{"formula": "a-InGaZnO (In:Ga:Zn = 4:2:3)", "case": "O atom (bonded to 1 Ga and 2 Zn; 3.98 Å from the defect) at interstitial H (charge -1; as a hydroxyl; nearest metals Zn at 2.5 Å, Zn at 2.5 Å, In at 2.6 Å, In at 2.9 Å and In at 3.0 Å)", "xc": "r2SCAN", "remark": "not checked against measurements; a learned potential made the glass; it may ionize in a larger cell; metals trap two of the electrons, and in HSE06 such forms are almost never as stable as charge +1; without the cell's charged background, about 0.2 eV higher per unit of positive charge; with the core hole its sign may differ", "initial-state contribution to the O 1s binding energy shift from the average over O atoms in the defect-free film [eV]": 0.03, "change in the atom's initial-state O 1s binding energy on introducing the defect [eV]": 0.16}
{"formula": "a-InGaZnO (In:Ga:Zn = 2:2:1)", "case": "O atom (bonded to 2 In, 1 Ga and 1 Zn; 2.95 Å from the defect) at interstitial H (charge -1; as H on metal; nearest metals In at 1.7 Å, Ga at 2.5 Å, Ga at 2.6 Å, Ga at 3.3 Å and Ga at 3.3 Å)", "xc": "r2SCAN", "remark": "not checked against measurements; a learned potential made the glass; the structure isn't a minimum in HSE06; usually not the lowest form at this charge; without the cell's charged background, about 0.2 eV higher per unit of positive charge; with the core hole its sign may differ", "initial-state contribution to the O 1s binding energy shift from the average over O atoms in the defect-free film [eV]": 0.67, "change in the atom's initial-state O 1s binding energy on introducing the defect [eV]": -0.29}